Simulation summary

[r²SCAN+rVV10] CsCd2AsI2 (P-4m2): crystallographic density Dx = 5.10 g cm⁻³, decomposition energy ΔEd (compound minus competing phases) = 23 meV atom⁻¹, cohesive energy per atom = 2.40 eV atom⁻¹
[DFT-r2SCAN] AuIn2 (Fm-3m): crystallographic density Dx = 9.99 g cm⁻³, cohesive energy per atom = 3.05 eV atom⁻¹, D(EF) = 0.33 per eV per atom [experiment: density 10.3 g/cm³]
[DFT-r2SCAN] KTe (P-62m): crystallographic density Dx = 3.21 g cm⁻³, decomposition energy ΔEd (compound minus competing phases) = -12 meV atom⁻¹, cohesive energy per atom = 2.58 eV atom⁻¹
[DFT-r2SCAN] Th2O2NF (Pmmn): crystallographic density Dx = 9.53 g cm⁻³, decomposition energy ΔEd (compound minus competing phases) = 34 meV atom⁻¹, cohesive energy per atom = 7.50 eV atom⁻¹
[r²SCAN+rVV10] KAlHF3 (Cm): crystallographic density Dx = 2.59 g cm⁻³, decomposition energy ΔEd (compound minus competing phases) = 26 meV atom⁻¹, cohesive energy per atom = 4.42 eV atom⁻¹
[r²SCAN+U] LiTiO2 (Fddd): crystallographic density Dx = 3.95 g cm⁻³, decomposition energy ΔEd (compound minus competing phases) = 7 meV atom⁻¹ [experiment: LiTiO2 (Fm-3m): density 3.8 g/cm³ (powder, cubic, disordered Li and Ti)]
[r²SCAN+rVV10] K2GeAs2 (Ibam): crystallographic density Dx = 3.31 g cm⁻³, decomposition energy ΔEd (compound minus competing phases) = -34 meV atom⁻¹, cohesive energy per atom = 2.92 eV atom⁻¹
[r²SCAN+rVV10] InGaS3 (Ama2): crystallographic density Dx = 3.99 g cm⁻³, decomposition energy ΔEd (compound minus competing phases) = 11 meV atom⁻¹, cohesive energy per atom = 3.77 eV atom⁻¹
[r²SCAN+rVV10] yttrium bromide (P63/mmc): crystallographic density Dx = 3.63 g cm⁻³, decomposition energy ΔEd (compound minus competing phases) = 98 meV atom⁻¹, cohesive energy per atom = 4.23 eV atom⁻¹ [experiment: YBr3 (FeCl3 type, R-3): density 3.95 g/cm³; YBr3 (R-3): cohesive energy 4.12 eV per atom (heats of formation)]
[r²SCAN+rVV10] La3Th2 (R-3m): crystallographic density Dx = 8.73 g cm⁻³, decomposition energy ΔEd (compound minus competing phases) = 27 meV atom⁻¹, cohesive energy per atom = 5.05 eV atom⁻¹, D(EF) = 1.49 per eV per atom
[DFT-r2SCAN] ThIr2B2C (I4/mmm): crystallographic density Dx = 13.89 g cm⁻³, decomposition energy ΔEd (compound minus competing phases) = -64 meV atom⁻¹, cohesive energy per atom = 7.44 eV atom⁻¹, D(EF) = 0.20 per eV per atom
[optB86b-vdW] AuGeAs (C2): crystallographic density Dx = 8.75 g cm⁻³, D(EF) = 0.013 per eV per atom
[r²SCAN+rVV10] KAgTeO3 (R3c): crystallographic density Dx = 5.13 g cm⁻³, decomposition energy ΔEd (compound minus competing phases) = 118 meV atom⁻¹, cohesive energy per atom = 3.64 eV atom⁻¹
[DFT-r2SCAN] Nb2CuBe3 (R-3m): crystallographic density Dx = 6.36 g cm⁻³, decomposition energy ΔEd (compound minus competing phases) = 35 meV atom⁻¹, cohesive energy per atom = 4.86 eV atom⁻¹, D(EF) = 0.66 per eV per atom
[DFT-r2SCAN] AuPbBi (P4/nmm): crystallographic density Dx = 11.88 g cm⁻³, decomposition energy ΔEd (compound minus competing phases) = 47 meV atom⁻¹, cohesive energy per atom = 2.87 eV atom⁻¹, D(EF) = 0.41 per eV per atom
[r²SCAN+rVV10] RaMgBiSb (P4/nmm): crystallographic density Dx = 6.92 g cm⁻³, decomposition energy ΔEd (compound minus competing phases) = -10 meV atom⁻¹, cohesive energy per atom = 3.05 eV atom⁻¹, D(EF) = 0.18 per eV per atom